r2SCAN with HSE06 band edges run on tetragonal Bi₂O₂Te [I4/mmm], V_Te, in the growth that favours it most (remark: further charges may be stable) finished: energy of formation for net charge +2 with the electron chemical potential at the VBM = -0.07 eV, energy of formation for net charge +1 with the electron chemical potential at the VBM = 0.23 eV, energy of formation for net charge 0 with the electron chemical potential at the VBM = 0.52 eV
DFT-r2SCAN run on monoclinic Mn₆N(010) surface [C2/m], outermost layer 2 Mn, subsurface 2 Mn and, on the other side, outermost layer Mn₂N, subsurface 2 Mn finished: averaged surface energy E_surf = 1.69 J m⁻², average isotropic surface stress (positive = tensile) = 0.8 N/m
DFT-r2SCAN run on monoclinic HfZrO₄ [Pc], (Y_Hf + Y_Hf) complex, an ordered alloy (remark: the host may rearrange around Y_Hf–Y_Hf(+2); the host may rearrange around Y_Hf–Y_Hf(+1)) finished: ε(2+/+) − E_v = -0.43 eV
DFT-r2SCAN run on cubic Ta₃Ni₂₀B₆ [Fm-3m], isolated Se solute atom (remark: it replaces Ta) finished: dissolution enthalpy under solute-saturated conditions = 1.05 eV, volume change = 1.1 Å³ per solute atom
DFT-r2SCAN run on CaMgSi [Pnma], (100) surface, ending in Ca over Mg finished: surface relaxation Δz of the outer Ca atoms (relative to the slab center, outward positive) = -0.25 angstrom
DFT-HSE06 run on triclinic Sb₈Se₃S₉ [P-1], Se_Sb, site 2i at 0.36 0.17 0.47 finished: ε(+/-) − E_v = 0.58 eV, E_c − ε(+/-) = 1.10 eV
DFT-r2SCAN run on wurtzite GaN [P63mc], Ge on Ga's site next to Zn on Ga's site finished: binding energy E_b ((Ge_Ga-Zn_Ga) (q = 0) from Ge_Ga (q = +1) + Zn_Ga (q = -1), > 0 is attractive) = 0.51 eV
DFT-r2SCAN run on tetragonal ZrTiN₂(100) surface [P4/mmm], outermost layer a half-occupied layer of ZrN, subsurface TiN finished: specific surface energy = 2.06 J m⁻²
DD-RSH-CAM run on sodalite-type Mg₄P₆N₁₂S, Sᵢ finished: ε(3+/2+) − E_v = 0.49 eV, E_c − ε(3+/2+) = 7.07 eV, ε(2+/+) − E_v = 0.49 eV, E_c − ε(2+/+) = 7.07 eV, ε(+/0) − E_v = 1.78 eV, E_c − ε(+/0) = 5.78 eV
DFT-r2SCAN run on orthorhombic CaTi₅O₁₁ [Pnma], V_Ti (q = 0), site 8d at 0.23 0.58 0.5, Ti-rich finished: defect formation energy without geometry optimisation = 17.34 eV, total magnetic moment change ΔM = 2 μB
r2SCAN+rVV10 run on monoclinic ZnIn₂SeS₃(001) surface [P2/m], outermost layer Se, subsurface S, from the bulk band edges finished: ionisation energy = 6.56 eV
r2SCAN with HSE06 band edges run on tetragonal BeCdGe₂P₄ [I-4], Ge_Be (remark: further charges may be stable) finished: number of unpaired spins in charge state +2 = 0.00, number of unpaired spins in charge state +1 = 1, number of unpaired spins in charge state 0 = 0.00
DFT-r2SCAN run on hexagonal BaIr₂In₉ [P6/mmm], V_In (q = 0), site 6m at 0.21 0.41 0.5, In-rich finished: energy of formation = 0.99 eV
DFT-HSE06 run on triclinic La₅Gd₃O₁₂(010) surface [P1], outermost layer LaO₂, subsurface La₂O₂, from the bulk band edges finished: electron affinity (EA) = 0.12 eV
DFT-r2SCAN run on ScNi [Pm-3m], (111) surface, ending in half a plane of Ni over Sc finished: specific surface energy = 1.66 J m⁻²
DFT-HSE06 run on monoclinic Na₅Hf₂F₁₃ [C2/m], Fᵢ (remark: further charges may be stable) finished: ε(+/0) − E_v = 0.91 eV, E_c − ε(+/0) = 8.11 eV, ε(0/-) − E_v = 1.76 eV, E_c − ε(0/-) = 7.26 eV
r2SCAN+rVV10 with HSE06 band edges run on tetragonal Rb₅LiO₂Te [P4/mmm], Hᵢ finished: ε(+/-) − E_v = 1.70 eV, E_c − ε(+/-) = 0.26 eV
r2SCAN with HSE06 band edges run on BaMgTe2O7 [Ama2], F on O's site, site 8c at 0.01 0.34 0.81, in the growth that favours it most finished: E_form (E_F at midgap) = 0.16 eV
DFT-r2SCAN run on zircon-type HfSiO₄, Cu diffusing interstitially, q=+2, unpaired electrons: 1 (remark: this method missed its lab check) finished: [0 0 1] migration barrier = 0.33 eV
DFT-HSE06 run on double perovskite Ca₂CrSbO₆(10-1) surface, outermost layer 2 O, subsurface O, from the bulk band edges finished: electron affinity (EA) = 2.84 eV
DFT-r2SCAN run on orthorhombic K₂CdPb(001) surface [Cmcm], outermost layer K₂Pb, subsurface Cd finished: electron work function = 2.81 eV
DFT-r2SCAN run on diamond cubic Si [Fd-3m], B on Si's site next to interstitial Si finished: metastable ε(+/0) − E_v = 0.70 eV, metastable ε(0/-) − E_v = 0.59 eV
DFT-r2SCAN run on BaS2O7 [P-1], (101) surface, ending in O over O finished: calculated E_gap at the surface = 5.46 eV
r2SCAN+rVV10 with HSE06 band edges run on tetragonal LaPS₄ [I4₁/acd], Ca_La, site 8a at 0 0.25 0.38, in the growth that favours it most finished: energy of formation for net charge +1 with the electron chemical potential at the VBM = 0.98 eV, energy of formation for net charge 0 with the electron chemical potential at the VBM = 0.98 eV, energy of formation for net charge -1 with the electron chemical potential at the VBM = 1.79 eV